First-principles data

Calculations on the reaction O-Zr(OtBu)3* + H2O → O-Zr(OH)(OtBu)2* + tBuOH (co-reactant's ligand exchange; following O-H* + Zr(OtBu)4 → O-Zr(OtBu)3* + tBuOH; the grafted Zr is bonded to two O of the surface) on hydroxylated monoclinic ZrO2(-111), with 4.5 bridging OH per nm² (1.33 nm² cell) with transition-state theory on RPBE//r2SCAN+rVV10 (remark: r2SCAN+rVV10 missed its lab check on barriers; a higher saddle may lie on the way; the barrier may be largely the molecule's release from another site) yield a log10(k/s⁻¹) from the adsorbed state at 400 °C of 7.6.
Calculations on the one-electron reduction of aqueous [TiCl(OH)(H$_2$O)$_4$]²⁺ to [TiCl(OH)(H$_2$O)$_4$]⁺ with ωB97M-V/C-PCM//B3LYP-D4 with no outer waters and a literature proton hydration energy (remark: the same calculation in ωB97M-V/SMD missed its lab check) yield a standard potential E° vs. SHE of 1.36 V.
With r2SCAN+rVV10, we obtain for a short-circuited W(110)/Hf$_{0.5}$Zr$_{0.5}$O$_2$(001)/W(110) capacitor with a polar Pca2_1 film (8 cation planes thick, ordered alloy, bcc W strained to fit the film, abrupt single-domain model, polarization counted from cubic fluorite, with Ti in place of the metal of the electrode's first plane at its top interface, polarized away from the top interface, at the interface that the polarization points away from) (remark: not checked against measurements) an areal density of Hf(film)–Ti(electrode) contacts of 12.6 per nm², a shortest distance from a film hafnium atom to an electrode titanium atom of 2.99 Å and a mean separation of film Hf and electrode Ti atoms in contact across the interface of 3.42 Å.
With HSE06 on r2SCAN geometries, we obtain for a Ga atom (bonded to 4 O; 3.77 Å from the defect) at interstitial H (charge +1; as a hydroxyl; nearest metals Zn at 2.6 Å, In at 2.6 Å, In at 2.7 Å, Zn at 2.9 Å and Ga at 3.2 Å) in amorphous InGaZnO$_4$ generated with a cooling rate of 270 K/ps (remark: such values missed their lab check; a learned potential made the glass; includes a lasting rearrangement of the glass) a ⁷¹Ga quadrupole coupling constant (C_Q) of -13.4 MHz.
With HSE06 on r2SCAN+rVV10 geometries, we obtain for tetragonal P42/nmc Hf$_{0.5}$Zr$_{0.5}$O$_2$ with La and Mo substituting 12.5% and 6.25% of the cations, respectively (fully relaxed Hf$_{13}$Zr$_{13}$La$_4$Mo$_2$O$_{64}$ supercell, one special quasi-random structure) (remark: the same calculation in r2SCAN+rVV10 missed its lab check; the tetragonal cell is distorted, and is tetragonal only on average) a ΔE vs. Pca2_1 of -28.6 meV per formula unit.
With binary-encounter-Bethe (BEB) theory on Hartree-Fock orbitals with an ωB97M-V threshold, we obtain for gaseous BiI2 (name: bismuth diiodide) (remark: this method missed its lab check) a maximum total electron-impact ionization cross section of 15.6 Å².
With transition-state theory on RPBE//r2SCAN+rVV10, we obtain for the etch step (*O)3Si(OH) + HF(g) + H2O(g) → (*O)3SiF + H2O(g) + H2O(g) (HF replacing OH, with H2O as the proton's relay) on amorphous SiO$_2$ bearing 2.1 trimethylsiloxy groups and 2.1 OH groups per nm² (reaction site: Si, initial bonds to O: 1.60, 1.61, 1.62 and 1.65 Å, bond broken: 1.62 Å, cell area: 1.45 nm²) (remark: r2SCAN+rVV10 missed its lab check on barriers; one patch of a glass that a learned potential made; one site of one small amorphous model) a log10(k/s⁻¹) for barrier crossing from the adsorbed state at 25 °C of -13.6, a log10(k/s⁻¹) for barrier crossing from the adsorbed state at 250 °C of -3.0 and a log10(k/s⁻¹) for barrier crossing from the adsorbed state at 600 °C of 2.6.
With RPBE//rev-vdW-DF2, we obtain for CH$_3$ on NiAl(110) with mixed Al/Ni termination and an iPr-amd precoverage of 1.2 per nm² (1.64 nm² cell, iPr-amd: N,N'-diisopropylacetamidinate) (remark: the same calculation in rev-vdW-DF2 missed its lab check on clean surfaces; the clean surface's cell may differ in width) a ΔE$_{ads}$ relative to the clean surface (positive = weaker adsorption) of 0.16 eV.
With transition-state theory on rev-vdW-DF2//r2SCAN+rVV10, we obtain for the reaction SiCl4 → SiCl3* + Cl* (dissociative adsorption) on bare α-Al2O3(0001) (1.37 nm² cell) (remark: r2SCAN+rVV10 missed its lab check on barriers) a log10(r/s⁻¹) per free site from the gas at 1 Torr and 100 °C of 0.0, a log10(r/s⁻¹) per free site from the gas at 1 Torr and 200 °C of 0.2, a log10(r/s⁻¹) per free site from the gas at 1 Torr and 300 °C of 0.4, a log10(r/s⁻¹) per free site from the gas at 1 Torr and 400 °C of 0.6, a log10(k/s⁻¹) from the adsorbed state at 100 °C of 3.6 and a log10(k/s⁻¹) from the adsorbed state at 200 °C of 5.4.
Calculations on a Zn atom (bonded to 4 O; 3.76 Å from the defect) at two interstitial H from a split H2 (charge 0; as one H on metal and a hydroxyl; the metals nearest to either H are Zn at 1.7 Å, Zn at 1.8 Å, Ga at 2.3 Å, Zn at 2.5 Å and In at 2.7 Å) in amorphous In-Ga-Zn-O (In:Ga:Zn = 1:3:6) with r²SCAN (remark: such values missed their lab check; a learned potential made the glass) yield a ⁶⁷Zn NMR quadrupolar coupling parameter C_Q of -18.1 MHz and a η (EFG) of 0.75.
With HSE06, we obtain for the Ga–N complex (Ga$_\text{Al}$–N$_\text{i}$) in AlN (charge +1, spin 1, about Cs symmetry, nucleus: Ga with 4 N at 1.89 to 1.96 Å, part of the defect, 1.96 Å from the atom with the most spin) an e²qQ/h for ⁶⁹Ga of 47.7 MHz, a quadrupole asymmetry parameter of 0.28, a ∫(ρ↑ − ρ↓) dV over the atom's Voronoi cell of 0.030 electrons, a l = 0 projected spin population in the atom's PAW sphere of 0.005 electrons, an integrated p spin density inside the atomic PAW sphere of 0.024 electrons and an integrated d spin density inside the atomic PAW sphere of 0.014 electrons.
With PBEsol, we obtain for the band of the bend of OH bonded to three La (one mode per cell) at the reacting site after the step O-H* + SiMe3(NMe2) → O-SiMe3* + HNMe2 on hydroxylated hexagonal La$_2$O$_3$(0001) at a coverage of 10.0 OH per nm² (1.2 nm² supercell) (remark: not checked against measurements; one of several forms of this termination; the product may have lower forms; rough, from few k-points) an IR intensity per cell summed over both in-plane directions of 150 km/mol.
Calculations on the reaction CrCl2* + F* + SiCl4(g) → CrCl3* + SiFCl3(g) at a top Cr atom (originally bonded to 5 F) on CrF$_3$(01$\bar{1}$2), fivefold site (surface unit cell of 1.27 nm²) with rev-vdW-DF2//r2SCAN+rVV10 (remark: not checked against measurements; a state may be metastable; its electronic state is in doubt) yield a reaction energy of the ligand's uptake of 0.05 eV.
Calculations on a vanadium dopant on a Ga site in monoclinic Ga$_2$O$_3$ (charge +1, spin 1/2, on the Ga site with 6 O at a mean 2.00 Å, about Cs symmetry, nucleus: Ga with 6 O at 1.93 to 2.08 Å, 3.07 Å from the atom with the most spin, mean of 2 alike) with DD-PBE0 on HSE06 geometries (remark: the isotropic part lacks core polarization) yield a ⁶⁹Ga isotropic hyperfine coupling of 75.5 MHz and a Ga-69 dipolar hyperfine constant A$_{dip}$ (A∥ = A$_{iso}$ + 2A_dip) of 2.20 MHz.
With r2SCAN on HSE06 geometries, we obtain for a Cr dopant on a Si site in zincblende SiGe (an ordered alloy, charge 0, spin 1, about Td symmetry, nucleus: Si with 4 Ge at 2.40 Å, 7.86 Å from the atom with the most spin, mean of 12 alike) (remark: may be spin-contaminated; the isotropic part lacks core polarization) an isotropic hyperfine interaction with the ²⁹Si nucleus of 2.36 MHz and an anisotropic ²⁹Si hyperfine constant b (A∥ = a + 2b) of 0.60 MHz.
Calculations on a Re dopant on a W site in 2H-WSe$_2$ (spin-polarized, total moment 0 μB at charge state +1 and 1 μB at charge state 0) with HISS + one-dimensional multiphonon theory with HSE06 coupling (remark: the carrier changes its orbital on the way; from an extrapolated curve; such values missed their lab check badly, and real capture can be far faster) yield a direct non-radiative multiphonon capture cross-section for electrons at 300 K, defect initially in charge state +1 of 3e-14 cm².
With r²SCAN, we obtain for Ni at the Σ13 (31$\bar{4}$0) symmetric tilt grain boundary about [0001] in hcp Ru (solute concentration at the boundary of 1 atom/0.83 nm²) (remark: this method missed its lab check) an energy change on moving the solute from a substitutional site in bulk Ru to the most stable segregation site of -0.63 eV.
With LC-ωPBE-D3(BJ)/SMD//B3LYP-D4, we obtain for the tin-oxo resist model compound Sn(CH$_3$)$_2$(OH)-OSn(OH)$_2$CH$_3$ undergoing Sn–O cleavage by H$_3$PO$_4$ in aqueous medium (explicit solvation by 3 further H2O, 1 mol dm⁻³ etchant, mechanism in which the metal first coordinates the new ligand) (remark: this method missed its lab check; no saddle was found, so a constrained structure stands in for it; includes the metal's uptake of water; the metal may hold too few waters; forms with a further bridge, which can be much lower, were left out) a Gibbs free energy change ΔG on going from the separated reactants to the second TS (Sn–O scission) at 25 °C of -18.6 kJ mol⁻¹.
Calculations on the In–N complex (In$_\text{Zn}$–N$_\text{O}$) in ZnO (lowest-energy configuration for each charge state) with r²SCAN (remark: not checked against measurements) yield a lowest eigenvalue of the elastic dipole tensor in charge state 0 (positive for lattice expansion) of 6.8 eV, a second-largest principal component of the elastic dipole tensor for charge state 0 (positive if the defect expands the lattice) of 7.5 eV and a P$_1$ in the 0 charge state (elastic dipole principal values ordered P$_1$ ≥ P$_2$ ≥ P$_3$, positive for dilatation of the crystal) of 7.5 eV.
With HSE06 on r2SCAN geometries, we obtain for an In atom (bonded to 5 O; 3.71 Å from the defect) at an O vacancy with one H 2.9 Å away (charge -1; as H on metal; the missing O was bonded to 2 In, 1 Ga and 1 Zn; the metals nearest to the vacant site are In at 1.4 Å, Ga at 1.7 Å, In at 2.5 Å, Zn at 2.5 Å and In at 3.6 Å) in amorphous In-Ga-Zn-O (In:Ga:Zn = 3:1:1) (remark: such values missed their lab check, which had only other elements; a learned potential made the glass; metals trap two of the electrons, and in HSE06 such forms are almost never as stable as charge +1) a C_Q(¹¹⁵In) of 187 MHz.
Calculations on an In atom (bonded to 6 O and 1 H; to 6 O without the defect; 1.96 Å from the defect) at interstitial H (charge -1; as H on metal; nearest metals Zn at 1.7 Å, Zn at 2.0 Å, In at 2.0 Å, In at 2.8 Å and Zn at 3.3 Å) in amorphous In-Zn oxide (In:Zn = 1:2) with r²SCAN (remark: such values missed their lab check, which had only other elements; a learned potential made the glass; it may ionize in a larger cell; usually not the lowest form at this charge) yield a C_Q(¹¹⁵In) of -94 MHz and a η (EFG) of 0.69.
Calculations on water-induced Si–Si bond scission in the Si(SiH$_3$)(OH)$_2$-SiH$_3$ cluster model of silicon in aqueous solution (extra explicit H2O: 4, medium: pure water, mechanism: direct with no adduct) with LC-ωPBE-D3(BJ)/SMD//B3LYP-D4 (remark: this method missed its lab check; the change with temperature is unreliable) yield a log₁₀(k$_{TST}$/s⁻¹) per bond (pure H₂O, 80 °C) of -3.9 and a log₁₀(k$_{TST}$/s⁻¹) per bond (pure H₂O, 160 °C) of -2.7.
With optB86b-vdW on r2SCAN geometries, we obtain for a Sb dopant on a Co site in CoSi$_2$ in Fm$\bar{3}$m (remark: not checked against measurements) a Sb impurity formation energy, referenced to bulk Sb and bulk Co of 4.02 eV.
With r2SCAN+rVV10, we obtain for La-doped antipolar orthorhombic Pbca ZrO$_2$ with 6.25% La on the cation sites and 1.56% charge-compensating O vacancies on the O sites (epitaxially strained to the (001) plane of the polar phase at -1% biaxial strain, in its own lowest-energy orientation, single Zr$_{30}$La$_2$O$_{63}$ SQS) (remark: not checked against measurements) a min(a$_{pc}$, b$_{pc}$, c$_{pc}$) of 5.036 Å, an intermediate-length cell edge in the pseudocubic setting of 5.152 Å and a longest pseudocubic lattice parameter of 5.247 Å.
Calculations on the reaction TaCp2N* → TaCpN* + (Cp)* on N-terminated ε-TaN(10-11) with optB88-vdW//rev-vdW-DF2 (remark: this method puts whole depositions too far uphill; an adsorbate's ring lies on the surface, and has nearly left its metal) yield a ΔE of reaction with adsorbates at infinite separation of -0.70 eV.
Calculations on AlN (space group P63mc) doped with 3.0×10²¹ cm⁻³ Se (6.25% of the N sublattice) (regularly spaced neutral dopants, constrained to the pristine r2SCAN cell, no SO coupling) with HSE06 on r2SCAN geometries (remark: not checked against measurements; the structure may be peculiar to so small a cell) yield a mean energy of the majority-spin Se p level in the valence band (above the valence band edge) of -0.30 eV, a bottom of the majority-spin Se p level in the valence band (above the valence band edge) of -0.53 eV, a top of the majority-spin Se p level in the valence band (above the valence band edge) of -0.17 eV, a filling of the majority-spin Se p level in the valence band of 100 % and a share on Se of the majority-spin Se p level in the valence band of 30 %.
Calculations on Ga on the P site in GaP (charge +1, spin 3/2, about Td symmetry, nucleus: Ga with 3 P at 2.34 Å and 1 Ga at 2.54 Å, 2.54 Å from the atom with the most spin, mean of 4 alike) with r2SCAN on HSE06 geometries (remark: the ground state is unsure; the isotropic part lacks core polarization; in a test radical the isotropic part was over 25% off the all-electron value) yield a ⁶⁹Ga isotropic hyperfine coupling of 59.1 MHz and a Ga-69 dipolar hyperfine constant A$_{dip}$ (A∥ = A$_{iso}$ + 2A_dip) of 23.0 MHz.
With B2GP-PLYP-D3(BJ)//ωB97X-D3(BJ), we obtain for the gas-phase ion-pair formation e⁻ + Mn(OH)(hfac) → Mn(hfac)⁺ + OH⁻ + e⁻ (hfac: hexafluoroacetylacetonato) (remark: not checked against measurements) an E$_{th}$ (thermochemical, 0 K) of 9.65 eV.
Calculations on an ordered monolayer of the sulfonic acid C18H38O3S (R-SO3H → RSO3* + ½ H2, R = octadecyl) on bare Ag(111) surface (1-molecule cell, 3.47 molecules/nm²) with optB88-vdW on rev-vdW-DF2 geometries (remark: this kind of calculation missed its lab check; such changes were mostly too negative; noisy by about 0.05 eV) yield a change in work function after coating (Δφ) of 0.76 eV.
With RPBE on rescaled rev-vdW-DF2 geometries, we obtain for penetration of atomic carbon into the aluminum-terminated (110) surface of Al$_3$Ti (1.4 C atoms per nm², from the lowest-energy adsorption site to the lowest-energy subsurface site at depth ≤ 2.15 Å) (remark: not checked against measurements) a zero-point-exclusive overall barrier height of 0.53 eV.
With r²SCAN, we obtain for SiC in F$\bar{4}$3m (under uniaxial strain perpendicular to (100), in-plane lattice parameters fixed) (remark: past the first instability in r2SCAN) a length of the most stretched Si–C bond at 33% tensile strain of 2.114 Å, a length of the most stretched Si–C bond at 36% tensile strain of 2.136 Å, a length of the most stretched Si–C bond at 39% tensile strain of 2.159 Å and a length of the most stretched Si–C bond at 42% tensile strain of 2.182 Å.
With binary-encounter-Bethe (BEB) theory on G0W0 levels//ωB97X-D3(BJ), we obtain for gaseous WOCl4(NHMe2) (name: tetrachloro(dimethylamine)oxotungsten) (remark: not checked against measurements) a maximum total electron-impact ionization cross section of 28.3 Å² and an electron kinetic energy at the ionisation cross-section peak (E$_{peak}$) of 73 eV.